Calculations on a (210)-oriented Sr4PbAs4 surface [No. 218] with r²SCAN+rVV10 (remark: may be polar) yield a surface formation energy of 0.8 J/m^2.
Calculations on a (102)-oriented AgInSeS surface [No. 24] with r2SCAN meta-GGA yield a surface formation energy of 0.4 J/m^2.
With r2SCAN meta-GGA, we obtain for a (1-21)-oriented Co13Ir2 surface [No. 2] an electron work function of 5.1 eV.
With r²SCAN+rVV10, we obtain for β-MgCl2 [No. 164] a G of 14 GPa and an E-modulus of 35 GPa.
Calculations on a (30-2)-oriented Hf2Ti3Si4 surface [No. 14] with r2SCAN meta-GGA yield a surface formation energy of 2.3 J/m^2.
Calculations on Ta5B6 [Cmmm] with GGA-PBEsol yield a density ρ of 13.91 g/cm3, a formation energy ΔE_cp relative to the most competing phases of -1 meV atom⁻¹ and an electronic DOS g(E_F) of 0.24 per eV per atom.
With r2SCAN meta-GGA, we obtain for ZnC2O4 [P21/c] a G of 35 GPa and an E-modulus of 87 GPa.
With r2SCAN meta-GGA, we obtain for Ni24Cu12C [R-3] (no spin) a density ρ of 9.23 g/cm3, a crystal binding energy relative to isolated atoms of 4.41 eV atom⁻¹ and an electronic DOS g(E_F) of 1.511 per eV per atom.
With B3LYP, we obtain for Cu8SnSi3S12 [P1] a net magnetization of 0.0 μB/atom.
With r2SCAN meta-GGA, we obtain for YIn3N4 [No. 8] a cell volume per atom of 16 Å3/atom.
With r2SCAN meta-GGA, we obtain for luzonite-type InGa3P4 [No. 215] an ionisation energy of a hydrogen-like donor of 15.6 meV, an a_B* of a hydrogen-like donor of 38.9 Å and an effective static dielectric constant seen by a point charge of 11.9.
Calculations on a (11-21)-oriented Ti3Mn2Rh surface [No. 164] with r2SCAN meta-GGA yield an electron work function of 3.8 eV.